Computed values

| formula | space group | system | method | remark | result |
|---|---|---|---|---|---|
| H at a subsurface interstitial position under TiN(100) | - | 7 H* per cell, areal density 9.8 nm⁻², weakest-binding one moved to its minimum-energy site in the first 2.15 Å under the surface, other H* staying adsorbed | BEEF-vdW on rescaled rev-vdW-DF2 geometries | the same calculation in rev-vdW-DF2 missed its lab check on pure metals; metastable, as a structure with two adatoms bonded lies lower; reference state: metastable, as a structure with two adatoms bonded lies lower | energy relative to H on the surface 0.80 eV |
| fluorine substituting for oxygen in amorphous indium gallium zinc oxide (In:Ga:Zn = 3:2:1) | - | original local environment of the O site: 1 Ga at 1.91 Å, 2 In at 2.17 and 2.21 Å, 1 Zn at 2.24 Å | r²SCAN | a learned potential made the glass; not checked against measurements; one site in one model; includes a lasting rearrangement of the glass | Fermi level, counted upwards from the conduction band minimum, at which the ion takes two electrons and parts into a neutral O vacancy and a distant ion (charge +1) 1.04 eV |
| gas-phase oxidative addition RhCp(CO) + HF → RhHCpF(CO) | - | - | CCSD(T)//ωB97X-D3(BJ) | the same calculation in ωB97M-V missed its lab check on activation energies; its basis overbinds saddles with such heavy atoms, so the barrier is probably too low | activation enthalpy at 298 K (from separated reactants, singlet path) 9.6 kJ/mol |
| amorphous gallium zinc oxide with an atomic Ga:Zn ratio of 1:5 | - | Zn atom (bonded to 4 O; 3.96 Å from the defect) at an O vacancy holding one H (charge +1; as H on metal; the missing O was bonded to 1 Ga and 2 Zn; nearest metals Zn at 1.7 Å, Zn at 1.9 Å, Ga at 2.4 Å, Zn at 2.8 Å and Zn at 2.8 Å) | LAK on r2SCAN geometries | such values missed their lab check; a learned potential made the glass | quadrupole coupling C_Q of ⁶⁷Zn 24.5 MHz |
| the reaction Ni(iPr-amd)2* → Ni(CH3CH(CH3)NC(CH3)NC(CH3)CH3)(iPr-amd)* + H* on Al/Ni-terminated NiAl(110) precovered with 8.5 H per nm² | - | 1.64 nm² cell, iPr-amd: N,N'-diisopropylacetamidinate | optB88-vdW//rev-vdW-DF2 | the same calculation in rev-vdW-DF2 missed its lab check on clean surfaces' barriers; the barrier may be far too high, as the path may not begin at the reactant's lowest pose; the surface itself rearranges | activation barrier from the adsorbed reactant 0.81 eV |
| bare AlN(10-10) | - | reaction B(C2H5)3(g) → B(C2H5)2* + C2H5* (dissociative adsorption; B(C2H5)2 goes to the N atom and C2H5 to the Al atom) at two bonded surface atoms (bare Al and bare N), simulation box cross-sectional area: 1.23 nm2 | r2SCAN+rVV10 | - | B-N distance at the transition state (a bond that the reaction forms) 1.58 Å; C-Al distance at the transition state (a bond that the reaction forms) 2.11 Å; B-C distance at the transition state (a bond that the reaction breaks) 2.01 Å |
| homogeneous gas-phase protolytic reaction between ScBr3 and H2O2 producing Sc(OOH)Br2 and HBr | - | - | collision-limit rate theory on PW6B95-D3(BJ)//ωB97X-D3(BJ) | the same calculation in ωB97M-V missed its lab check on rates; no saddle was found, and the real rate may be far lower | log10 of an upper bound on the rate constant in cm³ molecule⁻¹ s⁻¹ (100 °C, high-pressure limit) -9.4; log10 of an upper bound on the rate constant in cm³ molecule⁻¹ s⁻¹ (200 °C, high-pressure limit) -9.4; log10 of an upper bound on the rate constant in cm³ molecule⁻¹ s⁻¹ (300 °C, high-pressure limit) -9.4; log10 of an upper bound on the rate constant in cm³ molecule⁻¹ s⁻¹ (400 °C, high-pressure limit) -9.3 |
| Al2Sc | Fd-3m | nitrogen–vacancy defect pair (N_i–Va_Sc) | r²SCAN | not checked against measurements; only metastable, as the same atoms are lower as a pair | formation energy relative to that of N's most stable site (extreme Al-rich limit, where a native defect costs no energy) 1.16 eV; formation energy relative to that of N's most stable site (extreme Sc-rich limit, where a native defect costs no energy) 3.28 eV; formation energy relative to that of N's most stable site (chemical potentials midway between their two extremes) 2.22 eV |
| polar orthorhombic (Pca21) ZrO2 with Mg on 6.25% of the cation sites and Ta on 12.5% of the cation sites | - | stress-free, one quasi-random Zr26Ta4Mg2O64 cell, uniform polarization reversal with the polar and spacer layers swapping roles | r²SCAN | not checked against measurements | energy of the reversed state relative to the start, with the dopants left in place 0.1 meV per formula unit; spontaneous polarization (half the charge switched along c) 49.6 μC/cm² |
| SiICH3* dissociation to CH3* and SiI* on the Si termination of ZrSi2(021) (c < a < b setting) | - | - | rev-vdW-DF2 | this method missed its lab check | activation barrier from the adsorbed reactant 1.35 eV |
| CO-precovered Rh(211) (9.4 CO per nm²) with adsorbed CO2 | - | slab area 1.07 × 10⁻¹⁴ cm² per cell | r2SCAN+rVV10//rev-vdW-DF2 | the same calculation in rev-vdW-DF2 missed its lab check on clean surfaces; the slab's lower magnetic state isn't used; it binds differently on the clean surface | change in adsorption energy from the clean surface (positive if weaker) 0.77 eV |
| α-quartz SiO2 | - | phosphorus–phosphorus defect pair (P_Si–P_Si), spin magnetic moments of 1 and 0 μB in charge states -1 and -2, respectively, metastable in charge state -1 | r²SCAN | one charge is never the lowest (negative U); one vibration describes it poorly; such values missed their lab check | Huang Rhys factor (charge -1, from the geometry of charge -2) 71; effective phonon energy (charge -1, along the -1/-2 configuration coordinate) 19 meV; Huang Rhys factor (charge -2, from the geometry of charge -1) 62; effective phonon energy (charge -2, along the -1/-2 configuration coordinate) 24 meV; emission width at 0 K (hole capture at charge -2) 0.54 eV |
| gaseous La(OH)(OiPr)2⁺ | - | doublet, cation of: hydroxodiisopropoxolanthanum | ωB97X-D3(BJ) | - | zero-point energy 5.640 eV |
| In-Ga-Zn oxide (amorphous, 2:3:1 metal atomic ratio) | - | O atom (bonded to 3 Ga at 1.86 to 1.93 Å), melt-quench model no. 4, without defects | HSE06 on r2SCAN geometries | such values missed their lab check; a learned potential made the glass | quadrupole coupling C_Q of ¹⁷O 6.07 MHz |
| monoclinic ZrO2 | - | platinum atom occupying a zirconium lattice site (Pt_Zr), charge -3, spin 1/2, about C1 symmetry, nucleus: O with 2 Zr at 1.97 to 2.06 Å and 1 Pt at 2.21 Å, 2.21 Å from the atom with the most spin | HSE | this charge is never the stable one | isotropic ¹⁷O hyperfine coupling a -91.2 MHz; axial ¹⁷O hyperfine coupling b (A∥ = a + 2b) -10.4 MHz; quadrupole coupling eQVzz/h of ¹⁷O -2.11 MHz; field-gradient asymmetry η 0.06; net spin on the atom (in its Voronoi cell) 0.081 electrons; net s spin on the atom (in its PAW sphere) 0.010 electrons |
| slab model of the antipolar orthorhombic Pbca HfO2 (001) surface (free-standing, 6 cation layers) | - | indexed to lattice parameters 10.0, 5.2 and 5.0 Å, clean slab, each 52 Å² surface cell containing 1 O vacancy and 2 Y on outermost-layer Hf sites | r2SCAN+rVV10 | not checked against measurements | mean effective coordination number of Y 4.8; mean bond length of Y 2.194 Å; mean Bader charge of Y 2.16 e; shortest distance from Y to Y 3.36 Å; shortest distance from Y to O vacancy 2.14 Å; mean change in the bond vectors far from the dopants 0.00 Å |
| bare (110)-oriented tungsten surface | - | Co atom (bonded to 7 C, and to W of the surface) of intact adsorbed CoCp(CO)2, surface concentration Γ = 0.88 nm⁻² | PBEsol ΔSCF on r2SCAN+rVV10 geometries | not checked against measurements; at best metastable, as a reacted form is lower; less sure for a transition metal in a compound | core-level Co 2p3/2 binding-energy shift (relative to Co bonded to 7 C in gaseous CoCp(CO)2, after adding the adsorbate-free surface's work function) -2.22 eV |
| In-Ga-Zn oxide (amorphous, 1:3:6 metal atomic ratio) | - | O atom (bonded to 1 Ga and 2 Zn; 3.85 Å from the defect) at an O vacancy with one H 4.2 Å away (charge -1; as H on metal; the missing O was bonded to 1 Ga and 3 Zn; the metals nearest to the vacant site are Zn at 1.4 Å, Zn at 1.4 Å, Zn at 1.6 Å, Zn at 3.4 Å and Zn at 3.4 Å) | r²SCAN | not checked against measurements; a learned potential made the glass; metals trap two of the electrons, and in HSE06 such forms are almost never as stable as charge +1; without the cell's charged background, about 0.2 eV higher per unit of positive charge; with the core hole its sign may differ | initial-state O 1s binding-energy shift (relative to its element's mean in the defect-free film) 0.10 eV; initial-state O 1s binding-energy shift (relative to the same atom without the defect) -0.10 eV |
| (V_O + 2F) defect near the interface of Si4O5N2 with the Si(001) substrate | - | in the silicon, 0.6 Å away from interface 2 | HISS | one site in one model; shallow levels aren't counted | stable charge across the gap of Si 0.00 e |
| one Ru adatom at the A step of Os(0001), the step with a square microfacet | - | - | r2SCAN+rVV10 | this method missed its lab check on barriers | hopping barrier on the upper terrace 0.542 eV; hopping barrier along the step's foot 1.265 eV; barrier for descending the step by a hop, from its upper edge 0.848 eV; Ehrlich-Schwoebel barrier by a hop (descent saddle less terrace saddle) 0.085 eV; barrier for descending the step by exchange, from its upper edge 1.114 eV; Ehrlich-Schwoebel barrier by exchange (descent saddle less terrace saddle) 0.351 eV |
| second transition state for Ge–Si bond cleavage in the SiGe cluster model GeH(OH)2-SiH3 by HF and H3O⁺ in aqueous solution | - | 3 further explicit waters, etchant at 1 mol/L, its parts already together, associative path; at this point: Ge-Si breaks and 4 H transfers | ωB97M-V/SMD//B3LYP-D4 | - | Ge-Si Wiberg bond order (bond to the leaving group) 0.20; intrinsic atomic orbital charge on the central Ge 1.49 e; intrinsic atomic orbital charge on the leaving Si -0.14 e |
| substitutional V on the W site in amorphous W50Si20N30 | - | site-averaged | PBEsol on r2SCAN geometries | not checked against measurements; a learned potential made the glass | substitution energy (against bulk V and bulk W) -1.05 eV |
| gaseous As2H4 | - | name: diarsane | binary-encounter-Bethe (BEB) theory on Hartree-Fock orbitals with an ωB97M-V threshold | this method missed its lab check | peak total electron-impact ionization cross section 9.79 Å² |
| surface reaction CH2CCHC_ads → CH2C_ads + CHC_ads on Ir(111) with a N precoverage of 3.9 × 10¹⁴ atoms/cm² | - | slab area 1.03 × 10⁻¹⁴ cm² per cell | RPBE//rev-vdW-DF2 | not checked against measurements | reaction energy (each species adsorbed separately) 0.40 eV |